Calculated properties

| compound | symmetry | system | functional | remark | isotropic ⁹¹Zr hyperfine coupling a [MHz] |
|---|---|---|---|---|---|
| monoclinic ZrO2 | P2_1/c, #14 | point defect Co_Zr, charge 0, spin 5/2, about C1 symmetry, nucleus: Zr with 7 O at 2.05 to 2.26 Å, 3.8 Å from the atom with the most spin | HSE06 | hardly checked against measurements for such a metal; the isotropic part is numerically unsure by about 3 MHz; the isotropic part lacks core polarization | -3.88 |
| ordered Hf0.5Zr0.5O2 | Pc, #7 | F_O–F_O, polar orthorhombic phase, Hf and Zr in alternate (001) planes, charge +1, spin 1/2, on the O site with 1 Hf and 2 Zr at a mean 2.11 Å and the O site with 2 Hf and 1 Zr at a mean 2.11 Å, about C1 symmetry, nucleus: Zr with 7 O at 2.06 to 2.26 Å, 3.42 Å from the atom with the most spin | r2SCAN on HSE06 geometries | hardly checked against measurements for such a metal; this charge is never the stable one; much of the isotropic part may be the PAW potential's error; the isotropic part is numerically unsure by about 3 MHz; the orbital term is left out, and may be large; the isotropic part lacks core polarization; in a test radical the isotropic part was over 25% off the all-electron value | -12.7 |